{"formula": "tantalum", "sg": "Im-3m", "case": "freestanding 0.67-nm-thick (111)-oriented thin film, thickness 7 ML, temperature 300 K, current direction [10-1]", "xc": "PBEsol on rescaled r2SCAN geometries", "remark": "not checked against measurements; functionals differ widely on its moments", "ballistic conductance per width (Fermi level shifted by -0.2 eV) [G₀/nm]": 6.46, "ballistic conductance per width (Fermi level shifted by -0.1 eV) [G₀/nm]": 6.78, "ballistic conductance per width (Fermi level shifted by +0.1 eV) [G₀/nm]": 6.13, "ballistic conductance per width (Fermi level shifted by +0.2 eV) [G₀/nm]": 4.87}